According to DFT (r2SCAN), Cs3Cd2Cl2F5 (I4/mmm) has an energy of formation of -2.5 eV per atom. According to G0W0 from r2SCAN, tetragonal barium tungstate has a least direct gap by G0W0 from r2SCAN of 7.42 eV and an excess of the least direct gap over the band gap by G0W0 from r2SCAN of 0.06 eV. According to HSE06 multiphonon capture (equal parabolas, linear coupling) plus radiative capture, Al₂₇Ga₉N₃₆:(Li–O) has a log10 of the hole capture coefficient of -6.56 cm³/s. According to VASP (HSE06), ⅔ H + ⅓ Cl on Si(111) at +2% strain has an electron affinity of 4.44 eV. At the PET-MAD level, orthorhombic N1 Si1 V3(130) surface (Cmcm, no. 63) shows an adsorption energy of whole N2 by a learned potential, which relaxed the structures of -0.85 eV. According to RPBE, tetragonal Ac1 Ga1 Ir1 Sn2(112) surface (I4mm, no. 107) has an adsorption energy of CH3 by RPBE of 0.71 eV. At the vdW-DF-cx level, rhombohedral I1 K1 Rb1 (R3m, no. 160) shows a volume of 60 Å³ per atom. At the r2SCAN+rVV10 level, cubic Al1 B1 Be1 (F-43m, no. 216) shows a net moment of 0.0 μB per atom. At the DFT (r2SCAN) level, Li3TaO4 (I-43m) shows a density of 5.95 g/cm³, an energy above competing phases of -25 meV/atom and a cohesive energy of 5.72 eV/atom. According to r2SCAN+D4, monoclinic Cd₃(OH)₆·2H₂O (C2/m, no. 12) has an energy of formation of -1.1 eV per atom. At the DFT-PBE level, A15 Mo₃Al(100) surface (Pm-3n, no. 223) (a different cut) shows a surface energy of 2.8 J/m². According to VASP (PBEsol with hybrid band edges), GaAs:Zn ([Zn] = 10^20 cm⁻³, growth temperature 900 °C, anion share 0.3) has a log10 of the holes per cm³ of 19.92, an acceptor level of 0.0223 eV, a log10 of the compensating charge per cm³ of 18.89 and a supersaturation of 0.0692 eV. At the DFT (r2SCAN) level, orthorhombic Ba1 O8 Si2 U1 (Cmcm, no. 63) shows a net moment of 0.0 μB per atom. At the r2SCAN+rVV10 level, orthorhombic lanthanum tungsten nitride (Pna2₁, no. 33) shows a density of 9.44 g/cm³, an energy above competing phases of 6 meV/atom and a cohesive energy of 6.69 eV/atom. According to DFT (r2SCAN), orthorhombic Fe1 Ga2 (Fddd, no. 70) has a net moment of 0.0 μB per atom. At the DFT (r2SCAN) level, hexagonal Al6 Tb2 Th1 (P6/mmm, no. 191) shows a density of 6.07 g/cm³, an energy above competing phases of 30 meV/atom and a states at Fermi level of 0.32 per eV per atom. At the DFT (r2SCAN) level, LiMgAlO3 (Imm2) shows an energy of formation of -2.9 eV per atom. At the DFT (r2SCAN) level, HfZrO4 (P-1) shows a net moment of 0.0 μB per atom. According to our DFT code (PBE), Y3Si5 on Si, La first, 1/3 Ga in plane 1, doped to 2.5 × 10²⁰ cm⁻³ has an electron barrier of 0.435 eV, a work of separation of 2.76 J/m², a Fermi level's depth in the slab's own bands of 0.00 eV and a log10 of the p-type contact resistivity of -8.95 Ω cm². According to DFT (r2SCAN), the (001) surface of BaRh2P2 (I4/mmm) has a surface energy of 0.7 J/m². At the r2SCAN+rVV10, against HSE06's band edges level, hydrogen at an interstitial site in monoclinic Bi1 Ca2 F1 (P2₁/c, no. 14) shows a defect's donor level, below the conduction-band bottom of 1.12 eV, a defect's acceptor level, above the valence-band top of 0.44 eV and a defect's deepest level, from the nearer band edge of 0.44 eV. At the DFT (r2SCAN) level, monoclinic Ba1 F6 Zn2 (C2/m, no. 12) shows a density of 4.43 g/cm³, an energy above competing phases of 52 meV/atom and a cohesive energy of 4.23 eV/atom. At the DFT code (PBEsol) level, SiO2: α-quartz with 1 C and 2 H added, in charge state +2, structure 78e19b shows an energy from the start of -3.92 eV. According to hybrid DFT (HSE06), ScInSe2 (R-3m) has a theoretical band gap of 0.5 eV. At the VASP (LDA) level, an atom of tin dislodged from its site in an AlAs lattice held at +2% strain shows a displacement threshold of 11.3 eV, a least electron energy that displaces of 429 keV, an energy of the Frenkel pair of 6.17 eV and a barrier against return of 0.362 eV. According to r2SCAN+rVV10, triclinic Se3 Si1 Tl2 (P-1, no. 2) has a theoretical band gap of 1.7 eV. Measurements on Se3 Si1 Tl2 (phase not stated) find a band gap of 2.1 eV. According to DFT-PBEsol, tetragonal Ge1 La1 Si1 (I4₁md, no. 109) has an energy of formation of -0.7 eV per atom. At the DFT (r2SCAN) level, tetragonal Cu1 Gd1 O1 Se1 (P4/nmm, no. 129) shows an energy of formation of -2.1 eV per atom. At the r2SCAN+rVV10 level, orthorhombic As2 Cs3 Sc1 (Ibam, no. 72) shows a theoretical band gap of 0.9 eV. At the DFT (r2SCAN) level, monoclinic Ba2 Bi1 In1 O6 (C2/m, no. 12) shows a net moment of 0.0 μB per atom. At the RPBE level, tetragonal Al5 Ga2 V3 Zn2(113) surface (P4/mmm, no. 123) shows an adsorption energy of H by RPBE of -0.47 eV. At the DFT (r2SCAN) level, tetragonal Hf4 Sc2 Si3 (I4/mcm, no. 140) shows a density of 8.61 g/cm³, an energy above competing phases of 65 meV/atom, a cohesive energy of 5.98 eV/atom and a states at Fermi level of 0.62 per eV per atom.